{"formula": "sinoite (disilicon dinitride oxide)", "case": "Pb_Si defect", "xc": "r2SCAN with HSE06 band edges", "remark": "spin-orbit coupling matters here, and is left out; the host's gap may be too narrow", "transition level (2−/0) above Ev [eV]": 3.74, "transition level (2−/0) below Ec [eV]": 2.88}